Calculated properties

With PBEsol, we obtain for AgLa [Pm-3m, no. 221] a volumetric mass density of 7.745 g/cm³, an average nearest-neighbor distance of 3.251 angstrom, a unit-cell edge length a of 3.754 angstrom and a mean distance between the silver site and the 8 closest atoms of 3.251 angstrom. In the lab, AgLa (Pm-3m) shows a = 3.814 Å (CsCl type, polycrystal, 298 K, X-ray diffraction). With mBJ, we obtain for PbCaHfSnO6 [F-43m] (remark: doubtful: the gap is so narrow that the bands may be crossed or inverted) a theoretical energy band gap of 0.02 eV. With PBE+D3(BJ), we obtain for SnO [Cmc21, no. 36] (at 2 GPa) a theoretical smallest valence-to-conduction band gap at the same k-point of 1.386 eV. Experiment gives SnO (P4/nmm) at ambient pressure a smallest direct gap of 2.27 eV. With GW (G₀W₀@PBEsol), we obtain for Na2Be3S4 [P-6m2] a theoretical energy band gap of 4.07 eV.